Computed values

InAlO3 (Pm-3m) by SevenNet-0 (machine-learned potential) -> bulk modulus 188 GPa
Si₃Ge₂Sn (P3m1), -0.5% (0001) biaxial strain by WC -> volume 22.9 Å³ per atom